First-principles data

DFT-r2SCAN gives Nb5Si4 [Pnma] a mean surface energy of the equilibrium shape of 1.98 J/m², a share of the equilibrium shape on its main form of face of 14.5 %, a flatness of the equilibrium shape of 1.07, an elongation of the equilibrium shape of 1.02, a sphericity of the equilibrium shape of 0.96 and a formation energy of a 5 nm particle of -0.406 eV per atom.
DFT-PBEsol predicts that hexagonal CrGe₂ [P6₂22, hexagonal] has a mean surface energy of the equilibrium shape of 1.321 J/m², a share of the equilibrium shape on its main form of face of 47 %, a flatness of the equilibrium shape of 1, an elongation of the equilibrium shape of 1.09, a sphericity of the equilibrium shape of 0.96 and a formation energy of a 5 nm particle of 0.136 eV per atom.
DFT-r2SCAN gives tetragonal Ta₂Ga [P4₂/mnm, tetragonal] a mean surface energy of the equilibrium shape of 2.463 J/m², a flatness of the equilibrium shape of 1, an elongation of the equilibrium shape of 1.03, a sphericity of the equilibrium shape of 0.97 and a formation energy of a 5 nm particle of 0.041 eV per atom.
r²SCAN+rVV10 predicts that ZrGeTe [P4/nmm] has a mean surface energy of the equilibrium shape of 0.55 J/m², a share of the equilibrium shape on its main form of face of 68 %, a flatness of the equilibrium shape of 4.72, an elongation of the equilibrium shape of 1, a sphericity of the equilibrium shape of 0.64 and a formation energy of a 5 nm particle of -0.771 eV per atom.
DFT-r2SCAN gives Sc2ZrN3 [C2/m] a mean surface energy of the equilibrium shape of 1.47 J/m², a flatness of the equilibrium shape of 1, an elongation of the equilibrium shape of 1, a sphericity of the equilibrium shape of 0.81 and a formation energy of a 5 nm particle of -1.984 eV per atom.
DFT-PBEsol predicts that orthorhombic Ti₂Si₃ [Fmmm, orthorhombic] has a mean surface energy of the equilibrium shape of 1.67 J/m², a share of the equilibrium shape on its main form of face of 36 %, a flatness of the equilibrium shape of 1.1, an elongation of the equilibrium shape of 1.17, a sphericity of the equilibrium shape of 0.95 and a formation energy of a 5 nm particle of -0.450 eV per atom.
DFT-PBEsol gives ε-Ti2N [P42/mnm] a mean surface energy of the equilibrium shape of 2.646 J/m², a share of the equilibrium shape on its main form of face of 36 %, a flatness of the equilibrium shape of 1, an elongation of the equilibrium shape of 1.07, a sphericity of the equilibrium shape of 0.95 and a formation energy of a 5 nm particle of -1.212 eV per atom.
DFT-r2SCAN gives trigonal Tl₂HfF₆ [P-3m1, trigonal] a mean surface energy of the equilibrium shape of 0.17 J/m², a share of the equilibrium shape on its main form of face of 47 %, a flatness of the equilibrium shape of 1, an elongation of the equilibrium shape of 1.15, a sphericity of the equilibrium shape of 0.93 and a formation energy of a 5 nm particle of -3.142 eV per atom.
r²SCAN+rVV10 predicts that hexagonal BaRh₂Zn₃ [P6/mmm, hexagonal] has a mean surface energy of the equilibrium shape of 1.215 J/m², a share of the equilibrium shape on its main form of face of 35 %, a flatness of the equilibrium shape of 1, an elongation of the equilibrium shape of 1.11, a sphericity of the equilibrium shape of 0.96 and a formation energy of a 5 nm particle of -0.200 eV per atom.
DFT-r2SCAN predicts that rhombohedral YTa₃C₄ [R-3m, rhombohedral] (face: (0 0 1)) has a mean surface energy of the equilibrium shape of 1.45 J/m², a share of the equilibrium shape on its main form of face of 100 %, a flatness of the equilibrium shape of 1, an elongation of the equilibrium shape of 1.02, a sphericity of the equilibrium shape of 0.81 and a formation energy of a 5 nm particle of -0.504 eV per atom.
DFT-r2SCAN gives cubic ordered CdSe₀.₂₅S₀.₇₅ [P-43m, cubic] a mean surface energy of the equilibrium shape of 0.44 J/m², a share of the equilibrium shape on its main form of face of 99 %, a flatness of the equilibrium shape of 1, an elongation of the equilibrium shape of 1, a sphericity of the equilibrium shape of 0.91 and a formation energy of a 5 nm particle of -0.701 eV per atom.
DFT-r2SCAN predicts that rutile GeO2 [P42/mnm] has a mean surface energy of the equilibrium shape of 1.40 J/m², a share of the equilibrium shape on its main form of face of 27 %, a flatness of the equilibrium shape of 1, an elongation of the equilibrium shape of 1.6, a sphericity of the equilibrium shape of 0.93 and a formation energy of a 5 nm particle of -1.713 eV per atom.
r²SCAN+rVV10 gives tetragonal CuGaSe₂ [P-4m2, tetragonal] a mean surface energy of the equilibrium shape of 0.57 J/m², a share of the equilibrium shape on its main form of face of 69 %, a flatness of the equilibrium shape of 1.3, an elongation of the equilibrium shape of 1, a sphericity of the equilibrium shape of 0.91 and a formation energy of a 5 nm particle of -0.448 eV per atom.
DFT-r2SCAN predicts that La5Te4I [R-3m] has a mean surface energy of the equilibrium shape of 0.44 J/m², a flatness of the equilibrium shape of 1.347, an elongation of the equilibrium shape of 1, a sphericity of the equilibrium shape of 0.85 and a formation energy of a 5 nm particle of -1.559 eV per atom.
DFT-r2SCAN predicts that wolframite-type ScTaO₄ (face: (1 2 -1)) has a mean surface energy of the equilibrium shape of 1.27 J/m², a share of the equilibrium shape on its main form of face of 24 %, a flatness of the equilibrium shape of 1.165, an elongation of the equilibrium shape of 1.29, a sphericity of the equilibrium shape of 0.93 and a formation energy of a 5 nm particle of -3.363 eV per atom.
r²SCAN+rVV10 predicts that tetragonal BaCuSn₃ [I4mm, tetragonal] has a mean surface energy of the equilibrium shape of 0.705 J/m², a flatness of the equilibrium shape of 1, an elongation of the equilibrium shape of 1.09, a sphericity of the equilibrium shape of 0.94 and a formation energy of a 5 nm particle of -0.311 eV per atom.
r²SCAN+rVV10 gives tetragonal Ta₃In [P4/nmm, tetragonal] a mean surface energy of the equilibrium shape of 1.16 J/m², a share of the equilibrium shape on its main form of face of 65 %, a flatness of the equilibrium shape of 3.43, an elongation of the equilibrium shape of 1, a sphericity of the equilibrium shape of 0.71 and a formation energy of a 5 nm particle of 0.317 eV per atom.
DFT-r2SCAN gives hexagonal Hf₃Nb₂Al₃ [P6₃/mcm, hexagonal] a mean surface energy of the equilibrium shape of 2.21 J/m², a share of the equilibrium shape on its main form of face of 38 %, a flatness of the equilibrium shape of 1.01, an elongation of the equilibrium shape of 1, a sphericity of the equilibrium shape of 0.98 and a formation energy of a 5 nm particle of -0.076 eV per atom.
r²SCAN+rVV10 predicts that Sc5Bi4Se [R-3m] has a mean surface energy of the equilibrium shape of 0.663 J/m², a flatness of the equilibrium shape of 1, an elongation of the equilibrium shape of 1, a sphericity of the equilibrium shape of 0.82 and a formation energy of a 5 nm particle of -0.880 eV per atom.
DFT-r2SCAN predicts that orthorhombic Pt₂B [Pnnm, orthorhombic] has a mean surface energy of the equilibrium shape of 1.623 J/m², a share of the equilibrium shape on its main form of face of 30 %, a flatness of the equilibrium shape of 1.03, an elongation of the equilibrium shape of 1.01, a sphericity of the equilibrium shape of 0.95 and a formation energy of a 5 nm particle of -0.118 eV per atom.
DFT-PBEsol predicts that orthorhombic Ag₂GeO₃ [P2₁2₁2₁, orthorhombic] (remark: with most of the surface rearranged) has a mean surface energy of the equilibrium shape of 0.62 J/m², a flatness of the equilibrium shape of 1.252, an elongation of the equilibrium shape of 1.22, a sphericity of the equilibrium shape of 0.92 and a formation energy of a 5 nm particle of -0.781 eV per atom.
r²SCAN+rVV10 gives 1T-HfTe2 [P-3m1] a mean surface energy of the equilibrium shape of 0.35 J/m², a share of the equilibrium shape on its main form of face of 56 %, a flatness of the equilibrium shape of 3.45, an elongation of the equilibrium shape of 1, a sphericity of the equilibrium shape of 0.73 and a formation energy of a 5 nm particle of -0.872 eV per atom.
DFT-PBEsol predicts that layered perovskite Sr₂RuO₄ (face: (0 0 1)) has a mean surface energy of the equilibrium shape of 0.98 J/m², a share of the equilibrium shape on its main form of face of 53 %, a flatness of the equilibrium shape of 1.32, an elongation of the equilibrium shape of 1, a sphericity of the equilibrium shape of 0.88 and a formation energy of a 5 nm particle of -2.083 eV per atom.
r²SCAN+rVV10 predicts that trigonal BiAlTeO₆ [P-31c, trigonal] has a mean surface energy of the equilibrium shape of 1.12 J/m², a share of the equilibrium shape on its main form of face of 62 %, a flatness of the equilibrium shape of 1.22, an elongation of the equilibrium shape of 1, a sphericity of the equilibrium shape of 0.937 and a formation energy of a 5 nm particle of -1.788 eV per atom.